First-principles data

DFT-r2SCAN run on orthorhombic HfGe2 in Fddd finished: colour CIELAB (L*) = 79, colour CIELAB (a*) = 1, colour CIELAB (b*) = -1, colour CIELAB (C*) = 2
DFT-r2SCAN run on orthorhombic La6In5Sn in Immm finished: colour CIELAB (L*) = 82, colour CIELAB (a*) = -1, colour CIELAB (b*) = 2, colour CIELAB (C*) = 3
DFT-r2SCAN run on tetragonal La2Au4Ga3Sb in P-4m2 finished: colour CIELAB (L*) = 79, colour CIELAB (a*) = -2, colour CIELAB (b*) = 4, colour CIELAB (C*) = 4
DFT-r2SCAN run on monoclinic Sr3Ga2 in C2/c finished: colour CIELAB (L*) = 77, colour CIELAB (a*) = 1, colour CIELAB (b*) = 8, colour CIELAB (C*) = 8
DFT-r2SCAN run on tetragonal ScHfRu2 in P4/mmm finished: colour CIELAB (L*) = 75, colour CIELAB (a*) = 0.00, colour CIELAB (b*) = 5, colour CIELAB (C*) = 5
r2SCAN+rVV10 run on AuNb2Se4 in P3m1 finished: colour CIELAB (L*) = 69, colour CIELAB (a*) = -1, colour CIELAB (b*) = -5, colour CIELAB (C*) = 5
r2SCAN+rVV10 run on orthorhombic BaAg2AsTe4 in I222 finished: colour CIELAB (L*) = 66, colour CIELAB (a*) = 5, colour CIELAB (b*) = 4, colour CIELAB (C*) = 6
DFT-r2SCAN run on Ca2Ni3Zn in P63/mmc finished: colour CIELAB (L*) = 79, colour CIELAB (a*) = 6, colour CIELAB (b*) = 2, colour CIELAB (C*) = 6
DFT-r2SCAN run on hexagonal LaFeAl9 in P63/mmc finished: colour CIELAB (L*) = 85, colour CIELAB (a*) = -2, colour CIELAB (b*) = 1, colour CIELAB (C*) = 2
DFT-r2SCAN run on cubic RuRhZnSb in F-43m finished: colour CIELAB (L*) = 79, colour CIELAB (a*) = -6, colour CIELAB (b*) = 13, colour CIELAB (C*) = 14
DFT-r2SCAN run on orthorhombic Ti2Nb3B6 in Cmmm finished: colour CIELAB (L*) = 75, colour CIELAB (a*) = 2, colour CIELAB (b*) = 3, colour CIELAB (C*) = 4
DFT-r2SCAN run on tetragonal Sc2PtAg in P4/mmm finished: colour CIELAB (L*) = 71, colour CIELAB (a*) = 9, colour CIELAB (b*) = 26, colour CIELAB (C*) = 28
r2SCAN+rVV10 run on La5TeS4 in Immm finished: colour CIELAB (L*) = 57, colour CIELAB (a*) = 23, colour CIELAB (b*) = 12, colour CIELAB (C*) = 26
DFT-r2SCAN run on monoclinic Ag2Zn3 in C2/m finished: colour CIELAB (L*) = 85, colour CIELAB (a*) = 2, colour CIELAB (b*) = 1, colour CIELAB (C*) = 2
DFT-r2SCAN run on tetragonal CaAu2GaAl in P4/nmm finished: colour CIELAB (L*) = 89, colour CIELAB (a*) = 0.00, colour CIELAB (b*) = 4, colour CIELAB (C*) = 4
DFT-r2SCAN run on orthorhombic ScZr2Ni4Ge4 in Immm finished: colour CIELAB (L*) = 76, colour CIELAB (a*) = 0.00, colour CIELAB (b*) = -1, colour CIELAB (C*) = 1